DFT results

At the PET-MAD-S 1.6 (machine-learned potential) level, BaScN3 (Pm-3m, no. 221) shows a volume of 15.6 Å³ per atom.
At the DFT-r2SCAN level, ordered HfNbCSe0.5S0.5 (P3m1, no. 156) (periodic 2/2 multilayer) shows a volume of 14.7 Å³ per atom.
According to HSE12, ordered Hf0.5Zr0.5NiSiGe (Pm, no. 6) (periodic 2/2 multilayer) has a volume of 15.4 Å³ per atom.
At the DFT-r2SCAN level, In4Sb (P-3m1, no. 164) (remark: doubtful: differences from other cells or methods may come from unequal k-meshes, smearings or other settings) shows a volume of 26.9 Å³ per atom.